[PBE] α-LiGaO2: incompressibility = 124 GPa
[PBEsol] VW2 in Fmmm, (001) facet, film thickness 13.0 Å: DOS within ~0.2 eV of EF = 0.696 states/eV per atom
[MACE-MPA-0 (machine-learned potential)] HfWN2 in P-6m2, substitutional Pb impurity at the Hf site (PbHf), 1 in every 9 substituted: energy of substitution = 3.78 eV
[PBE] SnGe3SeTe3 in P1, under -1% of biaxial strain in the (001) plane (on the ordered crystal's own axes): lattice parameter a = 4.189 Å, lattice parameter b = 7.336 Å, lattice constant c = 7.715 Å
[PBE0@PBE] Ga4AlAs5 in R3m: calculated widest gap in the density of states around EF = 1.706 eV, calculated electronic gap between occupied and empty levels = 1.706 eV [lab value: Al0.2Ga0.8As (alloy, F-43m): band gap 1.76 eV (film, low temperature, -400 mV bias, photocurrent onset)]
[LDA] rhombohedral Bi2Se3, isolated sheet, N = 2 layers: cleavage energy = 0.27 J m⁻²
[r²SCAN] Be4TeSe3 in P-43m: lattice parameter a = 5.296 Å
[PW91] YAlO3 in Pnma, (100) surface, 10.7 Å film: electron affinity (EA) = 2.65 eV